Calculated properties

crystal; symmetry; system; theory; remark; result
F on O's site in amorphous InGaZnO4 (cooled at 270 K/ps); -; mean over 3 sites with 2 In + 1 Ga around the defect's anion, Fermi level at the conduction band minimum, against ½F2 and ½O2; HSE06; "a learned potential made the glass; not checked against measurements; some of its traps are shallow in r2SCAN, and may ionise in a larger cell"; E_form, charge state -1 0.54 eV
amorphous In-Ga oxide (In:Ga = 1:2); -; "H atom (neighbours Ga at 1.61 Å (which has 3 O); nearest O at 2.71 and 2.76 Å) at an O vacancy holding one H (charge -1; as H on metal; the missing O was bonded to 3 Ga; nearest metals Ga at 1.9 Å, Ga at 2.1 Å, Ga at 2.4 Å, Ga at 2.7 Å and Ga at 3.4 Å)"; HSE06 on r2SCAN geometries; "such values missed their lab check, which had only other elements; a learned potential made the glass; it may ionize in a larger cell; metals trap two of the electrons, and in HSE06 such forms are almost never as stable as charge +1"; "nuclear quadrupole coupling constant C_Q of ²H 0.065 MHz; quadrupole asymmetry parameter η 0.14"
excess Sc atom dissolved in fluorosilicate glass (SiOF) at 7% F; -; for q = 0, averaged over cells with only the lowest-energy site of each counted; HSE06 on r2SCAN geometries; "not checked against measurements; the glass is a bond-switching model"; incorporation energy relative to an isolated Sc atom -2.65 eV
second intermediate in the aqueous cleavage of the B-N bond of B(NH2)2-NHB(NH2)2 (a cluster model of boron nitride) by F⁻; -; "3 further explicit waters, etchant at 1 mol/L, associative path; at this point: adduct"; B3LYP-D4/C-PCM; -; "B-N bond distance (bond to the leaving group) 1.620 Å; boron–fluorine distance in the new bond 1.476 Å; angle between the newly formed bond and the leaving-group bond 103 deg"
thermal ALD of NiAl on Al-terminated NiAl(100) from Ni(Me-amd)2, then AlH3(N(CH3)3); -; doses: 10 Pa for 2 s then 100 Pa for 10 s, with 5 s purges, Me-amd: N,N'-dimethylacetamidinate; a mean-field microkinetic model on optB88-vdW//rev-vdW-DF2 (worse than guessing on published processes); "this model missed its lab check; growth from the precursor alone may be false; the precursor already loosens a ligand as it lands; the model has no sink for the precursor's carbon, so any that stays limits growth; saturation is unsure, as dense layers rebuild the surface; unlimited, CVD-like growth from an endless supply of gas, off the film's composition, with solid C favoured; the co-reactant alone keeps depositing its own metal; not yet steady"; "net Al growth per cycle at 100 °C 150 atoms/nm²; net Ni growth per cycle at 100 °C 3.2 atoms/nm²"
InP; F-43m; interstitial Li at the In core of the 30° Shockley partial, Burgers vector 1/6⟨112⟩, line along ⟨110⟩, glide plane (111), core structure: glide set, with its core atoms paired along the line, one defect per 16.7 Å of line; HSE06 on r2SCAN geometries; "the same calculation in r2SCAN missed its lab check in Si; includes the potential of a charged line, which depends on the cell"; "binding energy to the dislocation (positive = attractive) at a Fermi level 0.83 eV above the VBM 0.33 eV; binding energy to the dislocation (positive = attractive) at a Fermi level 1.33 eV above the VBM 0.33 eV"
amorphous In2O3; -; O atom (bonded to 4 In at 2.14 to 2.21 Å), defect-free, quenched sample 7; r2SCAN; "such values missed their lab check; a learned potential made the glass"; "electric quadrupole coupling constant C_Q of the O-17 nucleus 1.48 MHz; quadrupole asymmetry parameter η 0.48"
wurtzite AlN; -; complex formed by a beryllium substitutional on aluminum and a beryllium substitutional on aluminum, charge -1, spin 1/2, about Cs symmetry, nucleus: Al with 4 N at 1.87 to 1.91 Å, 1.88 Å from the atom with the most spin, mean of 2 alike; PBEsol on HSE06 geometries; the isotropic part lacks core polarization; "isotropic hyperfine parameter a for ²⁷Al -24.6 MHz; ²⁷Al dipolar hyperfine coupling b (A_∥ = a_iso + 2b) 0.87 MHz"
SiMe3(NMe2) adsorbed on Pt(111), with a quarter layer of O in fcc hollows (2×2); -; coverage 0.94 per nm², intact; r2SCAN+rVV10; not checked against measurements; electronic adsorption energy ΔE_ads, exothermic negative -1.25 eV
gaseous VEtCl3; -; name: trichloro(ethyl)vanadium; G0W0@ωB97X-D3(BJ)//ωB97X-D3(BJ); not checked against measurements; "binding energy of occupied level 19 counted down from the HOMO, degenerate levels counted once 24.6 eV; binding energy of occupied level 20 counted down from the HOMO, degenerate levels counted once 24.7 eV; binding energy of occupied level 21 counted down from the HOMO, degenerate levels counted once 25.1 eV"
adsorbed SiH3SiH2 on Si-terminated Mo3Si(110) carrying 4.4 pre-adsorbed Cl per nm²; -; slab area 1.35 × 10⁻¹⁴ cm² per cell; rev-vdW-DF2; "this method missed its lab check on clean surfaces; the layer rearranges into a higher form than its reference, and a lower one may exist; an adsorbate has partly split; an adsorbed state may be short-lived"; "reaction energy of formation from gaseous SiH4 and gaseous H2 -2.01 eV; change in E_ads with respect to the pristine surface (positive = less strongly bound) -0.07 eV"
unsupported 6-cation-layer (001) slab cleaved from ferroelectric o-ZrO2 (Pca21); -; polar axis along c, 1×2 cell of 53 Å² with 1 Mg on Zr sites in the middle layers, 1 O vacancy, and 2 each of OH⁻ added on the positive face and H⁺ on the negative face; one-shot HSE06 on r2SCAN+rVV10 orbitals and geometries; "not checked against measurements; the doped film is only metastable; sensitive to the arrangement of H; the k-mesh can miss a band edge"; "ionisation potential at the positive polar surface 7.36 eV; E_vac − E_VBM at the negative polar surface 7.83 eV; EA of the positively polarized surface 2.13 eV; EA of the negatively polarized surface 2.61 eV; calculated band gap E_g (counting any surface states) 5.23 eV"